[PBE+D3(BJ)] SnZrSe4 in P2/m: formation enthalpy = -0.79 eV per atom
[optB88-vdW] WTiB3 in Cmcm (remark: doubtful: it includes the strain energy of another functional's geometry): formation enthalpy = -0.51 eV per atom
[PBE+D4] AlGaNSb in R3m: formation enthalpy = -0.13 eV per atom
[AM05] Co7Ti4Si6 in Im-3m (remark: doubtful: it includes the strain energy of another functional's geometry): formation enthalpy = -0.85 eV per atom
[r²SCAN] SnHfS2Se2, two-dimensional (2D) nanosheet: formation enthalpy = -1.02 eV per atom
[DFT-LDA] schafarzikite (FeSb2O4) (remark: doubtful: it includes the strain energy of another functional's geometry): formation enthalpy = -1.34 eV per atom
[SevenNet-0 (machine-learned potential)] GaBNSb in P3m1: formation enthalpy = 0.02 eV per atom
[MS2] Ni2GeSi in P21/m (remark: doubtful: it includes the strain energy of another functional's geometry): formation enthalpy = -0.35 eV per atom